Calculated properties

Zn2SnO4 (P4122) doped to 1.5×10²¹ cm⁻³ with W on the Zn sublattice (6.25% of sites) (ordered neutral dopants, site coordinated by 6 O, undoped-host r2SCAN lattice, point symmetry 2) was studied in r2SCAN (remark: not checked against measurements), where its average relative change in lattice parameter for an unconstrained cell equals 0.565 %, its c-axis lattice strain upon cell relaxation equals 0.599 %, its in-plane lattice strain (⊥ c) on relaxing the cell equals 0.548 %, its fractional lattice constant change divided by dopant number density equals 3.66 Å^3 and its calculated band gap change due to dopant-induced lattice strain alone equals -0.071 eV.
Within rev-vdW-DF2//r²SCAN+rVV10, HCOOH adsorbed on fluorinated bixbyite Y2O3(111), with 3.1 bridging F per nm² (coverage 0.52 per nm², reacted: split into CHO2 (on Y) and H (on O), 1 O-H bond opened) (remark: not checked against measurements; other products may be lower) is found to have a reactive adsorption energy relative to the gas-phase molecule (negative = exothermic) of -2.41 eV.
An O atom (bonded to 2 Ga and 1 Zn; 3.47 Å from the defect) at an O vacancy with one H 2.2 Å away (charge -1; as H on metal; the missing O was bonded to 2 In and 1 Ga; the metals nearest to the vacant site are In at 1.4 Å, In at 1.9 Å, Ga at 2.9 Å, Zn at 3.0 Å and Ga at 3.1 Å) in amorphous InGaZnO4 of low density (5.53 g/cm³) was studied in HSE06 on r²SCAN geometries (remark: such values missed their lab check; a learned potential made the glass; it may ionize in a larger cell; metals trap two of the electrons, and in HSE06 such forms are almost never as stable as charge +1), where its C_Q (e²qQ/h) of ¹⁷O equals -5.26 MHz.
The reaction Si-CH3 + HBr → Si-Br + CH4 of one molecule with one Si-CH3 bond in organosilicate glass (SiCOH) with one methyl group to each Si (modelled as Si22C22O33H66) (at one 1.85 Å bond picked for a low transition state, with the attacked Si bonded to 2 O and 2 C, and the leaving C to 3 H and 1 Si at angles of 111°, 111° and 113° to the bond) was studied in r²SCAN+rVV10 (remark: this method missed its lab check on reaction energies; the glass is a bond-switching model), where its Δ_rG at 25 °C and gas partial pressures of 1 bar each, with the by-product released as a gas equals -1.02 eV, its Δ_rG at 400 °C and gas partial pressures of 1 bar each, with the by-product released as a gas equals -0.98 eV and its Δ_rG at 900 °C and gas partial pressures of 1 bar each, with the by-product released as a gas equals -0.90 eV.
A free-standing 0.76 nm diameter [100] nanowire of TaC (space group Fm-3m) (18 atoms per repeat, as Ta9C9) was studied in PBEsol on rescaled r²SCAN geometries, where its g(E_F), electronic density of states per atom at the Fermi level equals 0.254 states/(eV atom).
Within r²SCAN+rVV10//rev-vdW-DF2, Al(CH3)2BrCl* → Al(CH3)2Br* + Cl* over the clean Al-terminated D023-ZrAl3(110) surface (remark: the same calculation in rev-vdW-DF2 missed its lab check) is found to have an activation barrier relative to the adsorbed reactant of 0.54 eV.
γ-polytype InSe (R3m) where Br occupies 2% of the Se sites, dopant density 3.4 × 10²⁰ cm⁻³ (layered bulk, periodic neutral impurities, site with 3 In neighbors in the layer's upper half (z), cell held at the host r2SCAN+rVV10 lattice, point group 3m at the dopant, SOC neglected) was studied in r²SCAN on r²SCAN+rVV10 geometries (remark: not checked against measurements; another form is close in energy, and other methods may prefer it), where its ε_F − ε_c for rigid undoped-host bands at matched electron concentration equals 0.726 eV and its rigid-band DOS at E_F of the host at the same n-type carrier concentration equals 3.5e+21 per eV per cm³.
Within RPBE on r²SCAN+rVV10 geometries, a shorted capacitor of wurtzite Ga0.67Sc0.33N (0001) between B-ended ZrB2(0001) electrodes (8 cation planes thick, ordered alloy with zigzag chains of the rarer cation, AlB2-type ZrB2 strained to fit the film, abrupt single-domain model) (remark: the same calculation in HSE06 missed its lab check) is found to have an n-type Schottky barrier with polarisation pointing away from the interface of 1.17 eV, an electron Schottky barrier height with polarization pointing toward the interface of 2.08 eV, a hole barrier height for polarization directed away from the interface of 2.02 eV and a φ_Bp at the interface where P points from the film into the electrode of 1.11 eV.